First-principles data

monoclinic C2H4Bi4 (Cc) by rVV10 (remark: without LO-TO splitting) -> highest zone-center phonon frequency 2900 cm⁻¹